Computed values

DFT (r2SCAN) run on Nb₆InS₈ [P3, #143] finished: bulk elastic modulus = 99 GPa
DFT (PBEsol) run on Ti₂Ni₃Si₄ [P-3m1, #164] finished: bulk elastic modulus = 154 GPa
DFT (PBEsol) run on AgBO₂ [I-42d, #122] finished: bulk elastic modulus = 208 GPa
SevenNet-0 (machine-learned potential) run on RuZnO₄ [P2/c, #13] finished: bulk elastic modulus = 120 GPa
PET-MAD-S 1.6 (machine-learned potential) run on Ir₄CuAl₅ [P4/mmm, #123] finished: bulk elastic modulus = 179 GPa
DFT (PBEsol) run on InSbTe₄ [C2/m, #12] finished: bulk elastic modulus = 54 GPa
PET-OMat-S (machine-learned potential) run on PtAgCu2 [P4/mmm] finished: bulk elastic modulus = 142 GPa
PET-OMat-S (machine-learned potential) run on Sc₃Zn₄Si₂ [P-62m, #189] finished: bulk elastic modulus = 89 GPa